{"compound": "cubic AlLiRb2H6", "space_group": "No. 225", "method": "DFT-LDA", "formation energy from the elements [eV/atom]": -0.40}
{"compound": "tetragonal PbGaPt2Ca", "space_group": "No. 129", "method": "DFT (PBEsol)", "formation energy from the elements [eV/atom]": -0.58}
{"compound": "C10H12N2", "space_group": "P-1", "method": "r2SCAN+rVV10", "remark": "doubtful: it includes the strain energy of another functional's geometry", "formation energy from the elements [eV/atom]": -0.11}
{"compound": "orthorhombic Sn2BiScPb2O9", "space_group": "No. 65", "method": "DFT-LDA", "remark": "doubtful: it includes the strain energy of another functional's geometry", "formation energy from the elements [eV/atom]": -1.94}